Computed values

- magnesium tetraboride [Pnma, no. 62]: r2SCAN's harmonic phonons, and in part a learned potential's expansion of a structure that it relaxed and DFT didn't band gap shift due to zero-point motion, with phonons from r2SCAN -103 meV, E<sub>g</sub>(300 K) − E<sub>g</sub>(static) with r2SCAN phonons -135 meV, dE_g/dT near 300 K (r2SCAN phonons) -0.187 meV/K
- LiAgCuMg4In2AlS10 [P1]: r2SCAN's harmonic phonons, and in part a learned potential's expansion of a structure that it relaxed and DFT didn't band gap shift due to zero-point motion, with phonons from r2SCAN -230 meV, E<sub>g</sub>(300 K) − E<sub>g</sub>(static) with r2SCAN phonons -382 meV, dE_g/dT near 300 K (r2SCAN phonons) -0.785 meV/K